Computed values

compound & space group & case & method & remark & result \\
\hline
C & Fd-3m & Zn on C's site, charge -1, spin 1/2, about C3v symmetry, nucleus: C with 4 C at 1.53 to 1.55 Å, 2.35 Å from the atom with the most spin, mean of 3 alike & r2SCAN on HSE06 geometries & in a test radical the isotropic part was over 25% off the all-electron value & isotropic ¹³C hyperfine coupling constant 31.1 MHz; dipolar ¹³C hyperfine coupling constant T (A∥ = a$_{iso}$ + 2T) 4.90 MHz \\
4H-carborundum & - & substitutional Sc on the Si site paired with antisite Si on the C sublattice, 4H polytype, charge 0, spin 1/2, on the quasi-cubic site of C and the quasi-cubic site of Si, about C3v symmetry, nucleus: C with 4 Si at 1.87 to 1.90 Å, 3.22 Å from the atom with the most spin, mean of 3 alike & DFT-HSE06 & - & isotropic ¹³C hyperfine coupling constant 12.5 MHz; dipolar ¹³C hyperfine coupling constant T (A∥ = a$_{iso}$ + 2T) 3.41 MHz; Voronoi spin population of the atom 0.033 electrons; s-projected spin magnetization within the atom's PAW sphere 0.002 electrons; p-projected spin magnetization within the atom's PAW sphere 0.018 electrons \\